DFT results

hybrid DFT (HSE06) gives a manganese interstitial in cristobalite-like germanium diselenide (I-42d) a d$_{min}$(Mn–Se), q = +2 of 2.58 Å, a d$_{min}$(Mn–Se), q = 0 of 2.50 Å and a d$_{min}$(Mn–Se), q = -2 of 2.49 Å.
DD-RSH-CAM predicts that Mn on Pb's site in rock-salt PbSe (Fm-3m) has a d$_{min}$(Mn–Se), q = 0 of 2.76 Å and a Mn dopant offset from the lattice site at q = 0 of 0.03 Å.